First-principles data

Crystal	Space group	Case	Theory	Remark	Result
Ga2Co4Ca3	C2/m	-	r2SCAN meta-GGA	-	net magnetization 0.46 μ_B/atom
Co5Se8	F-43m	(001) slab, 14.5 Å thick	r2SCAN-L	doubtful: it includes the strain energy of another functional's geometry	specific surface energy 0.41 J m⁻²
Zn3RuCa2	R-3m	substitutional Li impurity at the Ca site, on 1 of 8 sublattice sites	DFT (PBEsol)	-	lattice parameter a 5.398 Å; lattice parameter c 12.71 Å; mean distance between the dopant and its 16 nearest neighbours 3.117 Å; ΔV_atom/V_atom -1.801 %
InAg8Au2	C2/m	(100) slab, 14.2 Å thick	DFT (PBEsol)	-	specific surface energy 1.26 J m⁻²
PtFe2	-	film with its surfaces parallel to the (001) planes, ~11 Å thick, outermost Fe replaced by Co	HSE06 hybrid DFT	doubtful	vacuum work function 4.60 eV
SnZr4S8	R-3m	substitutional Ta impurity at the Zr site (site 1 of 2), on 1 of 8 sublattice sites	r2SCAN meta-GGA	-	DOS near E_F (about ±0.4 eV) 0.404 states/eV per atom
ZnYCsSe3	Cmcm	substitutional Sb impurity at the Se site (4-fold site), on 1 of 18 sublattice sites	HSE06 hybrid DFT	doubtful: it includes the strain energy of another functional's geometry	substitution energy 3.36 eV
Fe2Ge8As3P5	P1	-	PET-OMat-S (machine-learned potential)	-	shear modulus (VRH average) 60.17 GPa; Hill-averaged Young's modulus 145.4 GPa; largest normal-mode wavenumber at the simulation cell's Brillouin-zone center 383.6 1/cm; ν_VRH 0.208; speed of sound (longitudinal, polycrystalline) 5.536 km s⁻¹; polycrystalline transverse sound velocity 3.361 km s⁻¹
NiPt3Fe4	P4/mmm	(110) slab, 3.8 Å thick	r2SCAN meta-GGA	-	DOS near E_F (about ±0.2 eV) 0.823 states/eV per atom; spin polarization near the Fermi level -63.41 %; maximum local spin moment 3.406 μB
FeScLa2O6	P-1	-	HSE06 hybrid DFT	not the ground state	calculated energy gap between occupied and unoccupied states 3.354 eV; maximum local spin moment 4.163 μB
Ta3Ru4Al	R-3m	(11-20) surface, 8.7 Å film	r2SCAN meta-GGA	-	vacuum work function 4.70 eV
PbBaO3	Imma	neutral Cu interstitial, 30-atom cell, μ_i = μ_i(pure element)	PET-OMAD-S (machine-learned potential)	-	formation energy 1.39 eV
ScMnFeB2	I-4m2	-	DFT (PBEsol)	-	bulk modulus B_0 216 GPa
Cd4SSe3	Amm2	neutral S interstitial, 32-atom cell, from the pure elements	HSE06 hybrid DFT	doubtful: it includes the strain energy of another functional's geometry	formation energy 1.34 eV
Si4Ge3Sn	Pmm2	substitutional P impurity at the Si site (next to 4 Ge), biaxially strained by +4.5% in the (010) plane ({110} in cubic notation), 25% replaced by phosphorus	DFT (PBEsol)	-	calculated energy gap between occupied and unoccupied states 0.000 eV
Ga6N5P	R3	neutral P-on-Ga antisite (site 4 of 4), 24-atom cell, μ_i = μ_i(pure element)	r2SCAN+D4	doubtful: it includes the strain energy of another functional's geometry	formation energy 3.92 eV